LC-ωPBE-D3(BJ)/SMD//B3LYP-D4 run on solution-phase reaction H2O + Ge(OH)(GeH3)(SiH3)2 → GeH4 + Ge(OH)2(SiH3)2 (solvent: water), 1 molar in pure water, molecules treated as undissociated, explicit solvent omitted (remark: checked against only a few measurements) finished: Gibbs energy of reaction at 25 °C = -2.9 kJ/mol
PBE0-D4//rev-vdW-DF2 run on solid Hf(C13H14)(OMe)(Me) (C13H14 has SMILES CC(C)(c1ccc[cH-]1)c1ccc[cH-]1), hypothetical molecular crystal built by substitution into the Zr analogue's structure, P21/c, 4 f.u. per primitive cell (remark: the same calculation in rev-vdW-DF2 missed its lab check on differences between like compounds) finished: static sublimation energy (no vibrations) = 93.8 kJ/mol, sublimation enthalpy at 298 K = 89.4 kJ/mol, D4 dispersion part of the static sublimation energy = 98.6 kJ/mol
rev-vdW-DF2 run on reaction of adsorbed cyclo[CH2CH2CHCHCH2CHCHCH] with adsorbed O to adsorbed cyclo[CCH2CH2CHCHCH2CHCH] and OH on Rh(211) (remark: not checked against measurements) finished: reaction energy (each species adsorbed separately) = -0.40 eV
TASK on r²SCAN geometries run on 3C-SiC:As (F-43m, [As] = 1.5×10²¹ cm⁻³, 3.12% of C sites), periodic dopants in charge state q = 0, undoped lattice parameters from r2SCAN, w/o SOC (remark: not checked against measurements) finished: Fermi level above the conduction band edge (undoped host with as many electrons in jellium) = 0.691 eV